Calculated properties

| Crystal | Symmetry | Case | Theory | Remark | Result |
|---|---|---|---|---|---|
| tetragonal AgPd2V | P4/mmm | - | GGA-PBEsol | - | DOS near EF (about ±0.2 eV) 0.924 states/eV per atom; average Fermi velocity 3.460 10⁵ m/s; Voigt–Reuss–Hill shear modulus 67.57 GPa; VRH-averaged elastic modulus E 180.0 GPa; C11 302.3 GPa; C12 96.48 GPa |
| orthorhombic CuMoCa2N2 | Pmmm | - | GGA-PBEsol | doubtful: two programs disagree under PBEsol | DOS near EF (about ±0.2 eV) 0.650 states/eV per atom; maximum site-projected spin moment 0.760 μB |
| cubic ReMoV2 | F-43m | on the lattice of V2MoCr | r²SCAN | - | DOS near EF (about ±0.2 eV) 0.433 states/eV per atom; average Fermi velocity 6.235 10⁵ m/s |
| hexagonal Nb2ScB6 | P6/mmm | - | HSE | - | DOS near EF (about ±0.2 eV) 0.180 states/eV per atom; Voigt–Reuss–Hill shear modulus 247.1 GPa; VRH-averaged elastic modulus E 570.7 GPa; C11 631.5 GPa; C12 84.15 GPa; C13 148.0 GPa |
| rhombohedral GaCd2Au | R3m | on the lattice of AuIn2Ga | GGA-PBEsol | - | DOS near EF (about ±0.2 eV) 0.379 states/eV per atom; average Fermi velocity 10.16 10⁵ m/s; direction-averaged ωp 7.136 eV; bare in-plane plasma frequency ωp,ab 7.116 eV; c-axis unscreened plasma energy 7.176 eV; ρ0λ averaged over transport directions 10.80 10⁻¹⁶ Ω m² |
| trigonal Sn2SSe2Te | P3m1 | - | HSE06+D3(BJ) | - | DOS near EF (about ±0.2 eV) 0.083 states/eV per atom |
| TaVSn | Imma | on the lattice of TaVAl | LAK | - | DOS near EF (about ±0.2 eV) 0.570 states/eV per atom |
| HfAu5Al4 | P4/mmm | - | HISS | - | DOS near EF (about ±0.2 eV) 0.322 states/eV per atom |